Computed values

crystal & space group & experimental value & functional & remark & result \\
\hline
AsLa$_8$NP$_2$S$_3$ & C2/m, no. 12 & - & PET-OMat-S (machine-learned potential) & - & G$_{Hill}$ 42.09 GPa; VRH-averaged elastic modulus E 104.7 GPa; Γ-point frequency of the computational cell's topmost phonon branch 282.4 cm⁻¹; ΔE$_{mix}$ vs. R$\bar{3}$m La$_8$P$_3$NS$_3$ and R$\bar{3}$m La$_8$As$_3$NS$_3$ 1.645 meV per atom; Poisson's ratio from the Hill-averaged bulk and shear moduli 0.243; isotropic aggregate V$_P$ 4.771 km s⁻¹ \\
ordered ScOCl$_{0.5}$Br$_{0.5}$ & Pmm2, no. 25 & - & rVV10 & - & G$_{Hill}$ 25.40 GPa; VRH-averaged elastic modulus E 63.01 GPa; Poisson's ratio from the Hill-averaged bulk and shear moduli 0.240 \\
Ti-Co-Cu compound Ti$_2$Co$_5$Cu & I4/mmm, no. 139 & - & EAM (force field) & - & G$_{Hill}$ 52.06 GPa; VRH-averaged elastic modulus E 139.5 GPa; Γ-point frequency of the computational cell's topmost phonon branch 337.3 cm⁻¹; Poisson's ratio from the Hill-averaged bulk and shear moduli 0.340; isotropic aggregate V$_P$ 5.373 km s⁻¹; v$_t$ (polycrystal) 2.647 km s⁻¹ \\
BaMo$_3$Te$_3$ (barium molybdenum telluride) & P6$_3$/m, no. 176 & - & PET-OMat-S (machine-learned potential) & - & G$_{Hill}$ 24.47 GPa; VRH-averaged elastic modulus E 61.86 GPa; C11 56.00 GPa; C12 26.60 GPa; C13 26.59 GPa; C33 155.9 GPa \\
Ca$_2$AuGe$_2$ (calcium gold germanide) & C2/m, no. 12 & - & PET-MAD-S 1.6 (machine-learned potential) & - & G$_{Hill}$ 34.40 GPa; VRH-averaged elastic modulus E 85.57 GPa; Poisson's ratio from the Hill-averaged bulk and shear moduli 0.244; isotropic aggregate V$_P$ 4.064 km s⁻¹; v$_t$ (polycrystal) 2.365 km s⁻¹; Debye temperature from elastic constants 275.4 K \\
SbSeZr & Immm, no. 71 & - & PET-OMAD-S (machine-learned potential) & - & G$_{Hill}$ 41.16 GPa; VRH-averaged elastic modulus E 105.4 GPa; Poisson's ratio from the Hill-averaged bulk and shear moduli 0.280; isotropic aggregate V$_P$ 4.348 km s⁻¹; v$_t$ (polycrystal) 2.401 km s⁻¹; Debye temperature from elastic constants 281.6 K \\
Mg-Pd-Ag-Au compound Mg$_2$Pd$_5$Ag$_3$Au$_2$ & Cm, no. 8 & - & SevenNet-l3i5 (machine-learned potential) & - & G$_{Hill}$ 34.96 GPa; VRH-averaged elastic modulus E 95.20 GPa; Γ-point frequency of the computational cell's topmost phonon branch 234.9 cm⁻¹; ΔE$_{mix}$ vs. C2/m Mg$_2$Pd$_5$Au$_5$ and C2/m Mg$_2$Pd$_5$Ag$_5$ -24.95 meV per atom; Poisson's ratio from the Hill-averaged bulk and shear moduli 0.361; isotropic aggregate V$_P$ 3.872 km s⁻¹ \\
S$_4$Se$_2$Sn$_2$Ti & C2/m, no. 12 & - & r2SCAN+D3(BJ) & - & G$_{Hill}$ 21.57 GPa; VRH-averaged elastic modulus E 53.59 GPa; Poisson's ratio from the Hill-averaged bulk and shear moduli 0.242 \\
RbAlF2Cl2 & P4/mmm & - & PBEsol & - & G$_{Hill}$ 35.22 GPa; VRH-averaged elastic modulus E 87.19 GPa; C11 129.5 GPa; C12 21.03 GPa; C13 30.52 GPa; C33 82.67 GPa \\
Hf6Ti6AlIn3 & Fmm2 & - & PET-OMAD-S (machine-learned potential) & - & G$_{Hill}$ 44.23 GPa; VRH-averaged elastic modulus E 116.6 GPa; Γ-point frequency of the computational cell's topmost phonon branch 292.0 cm⁻¹; ΔE$_{mix}$ vs. Pmm2 Hf$_3$Ti$_3$Al$_2$ and Pmm2 Hf$_3$Ti$_3$In$_2$ 3.158 meV per atom; Poisson's ratio from the Hill-averaged bulk and shear moduli 0.318; isotropic aggregate V$_P$ 4.204 km s⁻¹ \\
yttrium pyrogermanate & C2/m, no. 12 & - & r2SCAN & - & G$_{Hill}$ 51.91 GPa; VRH-averaged elastic modulus E 137.9 GPa; Poisson's ratio from the Hill-averaged bulk and shear moduli 0.328; isotropic aggregate V$_P$ 6.603 km s⁻¹; v$_t$ (polycrystal) 3.342 km s⁻¹; Debye temperature from elastic constants 461.4 K \\
ordered FrZn$_{0.5}$Cd$_{0.5}$Sb$_{0.5}$As$_{0.5}$ & Cm, no. 8 & - & PET-MAD-S 1.6 (machine-learned potential) & - & G$_{Hill}$ 13.73 GPa; VRH-averaged elastic modulus E 34.96 GPa; Γ-point frequency of the computational cell's topmost phonon branch 213.0 cm⁻¹; ΔE$_{mix}$ vs. P$\bar{6}$m2 Fr$_2$ZnCdAs$_2$ and P$\bar{6}$m2 Fr$_2$ZnCdSb$_2$ 4.044 meV per atom; Poisson's ratio from the Hill-averaged bulk and shear moduli 0.273; isotropic aggregate V$_P$ 2.684 km s⁻¹ \\
Th2NSbO & I-4m2 & - & MACE-MPA-0 (machine-learned potential) & - & G$_{Hill}$ 53.33 GPa; VRH-averaged elastic modulus E 135.3 GPa; C11 186.8 GPa; C12 62.70 GPa; C13 53.78 GPa; C33 166.8 GPa \\
La$_2$CoGe$_2$ (lanthanum cobalt germanide) & C2/m, no. 12 & - & PET-OMat-S (machine-learned potential) & - & G$_{Hill}$ 28.24 GPa; VRH-averaged elastic modulus E 74.48 GPa; Poisson's ratio from the Hill-averaged bulk and shear moduli 0.319; isotropic aggregate V$_P$ 3.937 km s⁻¹; v$_t$ (polycrystal) 2.031 km s⁻¹; Debye temperature from elastic constants 236.8 K \\
AlSb & F-43m & shear modulus 31.1 GPa (zincblende, isotropic polycrystal average), Young's modulus 79.4 GPa (zincblende, isotropic polycrystal average), C11 87.7 GPa (cubic), C12 44.2 GPa (ZnS type, single crystal, adiabatic), C44 41.6 GPa (cubic ZnS structure), Poisson's ratio 0.33 (zincblende) & optB88-vdW & - & G$_{Hill}$ 28.21 GPa; VRH-averaged elastic modulus E 70.79 GPa; C11 74.13 GPa; C12 35.06 GPa; C44 36.09 GPa; Poisson's ratio from the Hill-averaged bulk and shear moduli 0.255 \\
AsIn$_{10}$N$_2$P$_5$Sb$_2$ & Pm, no. 6 & - & PET-OMAD-S (machine-learned potential) & - & G$_{Hill}$ 23.12 GPa; VRH-averaged elastic modulus E 61.68 GPa; Γ-point frequency of the computational cell's topmost phonon branch 496.5 cm⁻¹; ΔE$_{mix}$ vs. R3m In$_5$NAs$_3$Sb and R3m In$_5$NP$_3$Sb 1.590 meV per atom; Poisson's ratio from the Hill-averaged bulk and shear moduli 0.334; H$_V$ (empirical estimate) 3.491 GPa \\
AgCu$_3$Ge$_2$Se$_8$Zn$_2$ & C2, no. 5 & - & PET-OMat-S (machine-learned potential) & - & G$_{Hill}$ 23.62 GPa; VRH-averaged elastic modulus E 62.20 GPa; Γ-point frequency of the computational cell's topmost phonon branch 249.3 cm⁻¹; ΔE$_{mix}$ vs. I$\bar{4}$2m Ag$_2$ZnGeSe$_4$ and I$\bar{4}$2m Cu$_2$ZnGeSe$_4$ 6.691 meV per atom; Poisson's ratio from the Hill-averaged bulk and shear moduli 0.317; isotropic aggregate V$_P$ 4.049 km s⁻¹ \\
MgLaIr$_2$Ge$_2$ (magnesium lanthanum iridium germanide) & P$\bar{3}$m1, no. 164 & - & PET-MAD-S 1.6 (machine-learned potential) & - & G$_{Hill}$ 57.96 GPa; VRH-averaged elastic modulus E 147.5 GPa; C11 220.3 GPa; C12 77.19 GPa; C13 61.67 GPa; C33 152.3 GPa \\
Cl$_2$HgS$_2$Sb$_2$ & C2/m, no. 12 & - & PET-OMat-S (machine-learned potential) & doubtful: it relaxed to a cell whose proportions differ from the given one's by over 8% & G$_{Hill}$ 2.95 GPa; VRH-averaged elastic modulus E 7.77 GPa; Γ-point frequency of the computational cell's topmost phonon branch 307.1 cm⁻¹; Poisson's ratio from the Hill-averaged bulk and shear moduli 0.319; isotropic aggregate V$_P$ 1.578 km s⁻¹; v$_t$ (polycrystal) 0.814 km s⁻¹ \\
Li2CaY3S6 & C2/m & - & PET-OMat-S (machine-learned potential) & - & G$_{Hill}$ 36.70 GPa; VRH-averaged elastic modulus E 90.60 GPa; Γ-point frequency of the computational cell's topmost phonon branch 291.6 cm⁻¹; ΔE$_{mix}$ vs. R$\bar{3}$m CaYS$_2$ and R$\bar{3}$m LiYS$_2$ -11.57 meV per atom; Poisson's ratio from the Hill-averaged bulk and shear moduli 0.234; isotropic aggregate V$_P$ 5.597 km s⁻¹ \\
Ta$_2$Mo$_3$CrN$_6$ (tantalum molybdenum chromium nitride) & C2/m, no. 12 & - & PET-OMat-S (machine-learned potential) & - & G$_{Hill}$ 198.4 GPa; VRH-averaged elastic modulus E 494.6 GPa; Poisson's ratio from the Hill-averaged bulk and shear moduli 0.247; isotropic aggregate V$_P$ 7.388 km s⁻¹; v$_t$ (polycrystal) 4.284 km s⁻¹; Debye temperature from elastic constants 655.7 K \\
L12 Fe$_3$Ga & - & - & SevenNet-l3i5 (machine-learned potential) & - & G$_{Hill}$ 54.43 GPa; VRH-averaged elastic modulus E 148.2 GPa; C11 221.1 GPa; C12 155.9 GPa; C44 76.79 GPa; Poisson's ratio from the Hill-averaged bulk and shear moduli 0.361 \\
Fe$_5$Al$_4$Si (iron aluminum silicide) & P4/mmm, no. 123 & - & SevenNet-0 (machine-learned potential) & - & G$_{Hill}$ 66.99 GPa; VRH-averaged elastic modulus E 179.0 GPa; C11 253.5 GPa; C12 158.0 GPa; C13 150.8 GPa; C33 215.8 GPa \\
Sc2BiTe & R-3m & - & PET-MAD-S 1.6 (machine-learned potential) & - & G$_{Hill}$ 33.02 GPa; VRH-averaged elastic modulus E 83.52 GPa; C11 102.0 GPa; C12 32.35 GPa; C13 44.08 GPa; C33 87.55 GPa \\